| Formula | Space group | Case | Method | Result |
|---|---|---|---|---|
| Mn3 Mo1 | Immm, #71 | (001) in-plane biaxial strain of -1.6% | PBEsol | density of states within about 0.2 eV of the Fermi energy 1.446 states/eV per atom; Fermi velocity averaged over the Fermi surface 2.352 10⁵ m/s; spin polarization near the Fermi level 48.82 %; maximum local spin moment 1.470 Bohr magnetons; strain energy 7.624 meV/atom; mean in-plane stress σ$_{∥}$ (positive = tensile) -6.098 GPa |
| Ge1 Zr1 | P6$_{3}$/mmc, #194 | - | LDA | density of states within about 0.2 eV of the Fermi energy 0.399 states/eV per atom; Fermi velocity averaged over the Fermi surface 4.305 10⁵ m/s; E − E(Fm$\bar{3}$m) 213.7 meV/atom |
| Sc2Se2Te | Immm | - | r2SCAN | density ρ 4.610 g/cm3; average nearest-neighbour interatomic distance 2.739 Å; lattice constant a 3.981 Å; lattice parameter b 5.370 Å; c 12.65 Å; average distance from the Sc site to its 6 nearest neighbors 2.768 Å |
| Mo2IrSi3 | P4/mmm | +3% biaxial strain in the (110) plane | BEEF-vdW | wavenumber of the lowest-lying optical phonon at the Brillouin zone centre (negative if imaginary) 32.03 cm⁻¹ |